Zr₅AgSn₃ [P6₃/mcm, No. 193], neutral missing Zr atom (V_Zr) (14-fold site), 36-atom simulation cell / r²SCAN / mean radial shift ⟨Δr⟩ of the defect's first neighbours (negative if inward) -0.012 angstrom / maximum host-atom displacement 0.093 angstrom
(110)-oriented CsRb₄Br₅ surface [I4/mmm, No. 139], 13.9 Å thin film / r²SCAN / E_vac − E_CBM 1.13 eV
Si₁₅C [Cmm2, No. 35], neutral interstitial Cu (Cuᵢ), 32-atom cell, Si-rich growth conditions / SevenNet-l3i5 (machine-learned potential) / E_form 0.76 eV
hexagonal MgB₂, Re substituting for Mg (Re_Mg), 1/24 substitution / r²SCAN / substitutional energy -0.56 eV
Mg₄IrPtSi₂ [P6̄m2, No. 187], neutral missing Si atom (V_Si) (next to 3 Pt), 32-atom simulation cell / HSE06 / N(E) within ~0.4 eV of E_F 0.225 states/eV per atom
Ti₄Co₂Al₅ [P2/m, No. 10] / HSE06 / N(E) within ~0.4 eV of E_F 0.335 states/eV per atom
Si₅C [Cmc2₁, No. 36], neutral interstitial F (Fᵢ), 60-atom simulation cell / r²SCAN / maximum host-atom displacement 0.264 angstrom
In2S3 [R-3c], (10-10) surface, 7.6 Å film / HSE06 / average nearest-neighbor distance 2.467 angstrom / slab thickness d between the centres of the outermost atoms 7.119 angstrom / min. internuclear distance 2.411 angstrom
(112̄0)-oriented LaTlSeTe surface [R3m, No. 160], 6.7 Å thin film / HSE12s+SOC (remark: doubtful: it includes the strain energy of another functional's geometry) / surface energy σ 0.56 J m⁻²
(100)-oriented HfNiGe₂ surface [Pmn2₁, No. 31], 3.9 Å thin film / r²SCAN / surface energy σ 1.20 J m⁻²
NbCoPtAl [F222, No. 22] / PBEsol+DMFT / largest paramagnetic-state d-shell local moment at long times 0.745 Bohr magnetons / largest equal-time local magnetic moment of any d shell 1.712 Bohr magnetons
(100)-oriented FrCuO surface [Cmcm, No. 63], 6.1 Å thin film / r²SCAN+D4 / E_vac − E_CBM 1.00 eV
CsFeS2O8 [P-3] / PBEsol (remark: not the ground state) / incompressibility 26 GPa
Nb₂TiVS₈ [Cmmm, No. 65] / r²SCAN / N(E) within ~0.4 eV of E_F 0.592 states/eV per atom
(001)-oriented BaMoO₄ surface [P2₁/m, No. 11], 14.9 Å thin film / BLYP / ionisation energy 5.02 eV
Sc3FeC3 [Cmcm], neutral Sc vacancy (site 2 of 2), 28-atom cell / PBEsol / N(E) within ~0.4 eV of E_F 0.571 states/eV per atom
CaYAl₂Si₂ [C2/m, No. 12] / LDA / atomic volume 19.9 Å^3/atom
AuI [C2/m], neutral I vacancy, 32-atom cell, I-rich / rVV10 / E_form 2.05 eV
beta-MgMoO₄ [C2/m, No. 12], In substituting for Mg (In_Mg) (site 1 of 2), 1/4 substitution / r²SCAN / unit-cell parameter a 10.35 angstrom / b lattice parameter 9.421 angstrom / cell parameter along the c axis 7.127 angstrom / average distance from the dopant site to its 6 nearest neighbors 2.141 angstrom / per-atom volume change ΔV/V_0 3.221 %
Ba3CaRu2O9 [P63/mmc] / WC (remark: not the ground state; doubtful: it includes the strain energy of another functional's geometry) / ΔE_f -2.30 eV atom⁻¹
HfCu2 [P6/mmm] / LDA / N(E) within ~0.2 eV of E_F 0.480 states/eV per atom / avg. Fermi velocity v_F 4.519 10⁵ m/s
Mg₉LaGa₃ [P1̄, No. 2] / HSE06 / N(E) within ~0.4 eV of E_F 0.338 states/eV per atom
rhombohedral Y₂Co₁₇, neutral missing Y atom (V_Y), 38-atom simulation cell / PBEsol / N(E) within ~0.4 eV of E_F 1.137 states/eV per atom / spin polarization near E_F -64.41 % / total spin magnetic moment of the cell 52.47 Bohr magnetons / maximum local spin moment 1.784 Bohr magnetons
(110)-oriented Ta₂WMn surface [P4/mmm, No. 123], 4.4 Å thin film / WC / N(E) within ~0.2 eV of E_F 1.368 states/eV per atom / spin polarization near E_F -18.43 % / maximum local spin moment 1.453 Bohr magnetons